IrGaBa2O6 (space group #225) by r²SCAN -> Curie temperature 160 K, T_ord (mean field) 231 K, Weiss constant θ 231 K, width of the magnon spectrum 105 meV
Cr2BiGeO8 (space group #65) by r²SCAN -> Curie temperature 176 K, T_ord (mean field) 306 K, Weiss constant θ 306 K, width of the magnon spectrum 111 meV
MgMnV2O6 (space group C2/c) by r²SCAN+U -> Curie temperature 107 K, T_ord (mean field) 169 K, Weiss constant θ 50 K, width of the magnon spectrum 133 meV, spin-wave stiffness constant D 48 meV Å², micromagnetic exchange stiffness 1.2 pJ/m
Y3Mn2C6 (space group P63/m) by r²SCAN -> Curie temperature 761 K, T_ord (mean field) 1130 K, Weiss constant θ 1100 K, width of the magnon spectrum 538 meV